Computed values

ordered In<sub>0.5</sub>Al<sub>0.5</sub>N [R3m, No. 160], ε<sub>biax</sub> = +3% in the (0001) plane / revPBE+D3(BJ) / hole eff. mass (directional harmonic avg.): 0.344 mₑ
hcp magnesium, at 2 GPa / PBEsol / unit-cell edge length a: 3.138 Å / lattice constant c: 5.027 Å / ρ<sub>calc</sub>: 1.883 g/cm³ / mean nearest-neighbor separation: 3.098 Å / shortest Mg nearest-neighbour distance: 3.098 Å / longest Mg bond length in the first coordination shell: 3.138 Å [experiment: Mg (hcp, P63/mmc) at ambient pressure: a = 3.21, c = 5.21 Å (298 K), density 1.7 g/cm³ (298 K)]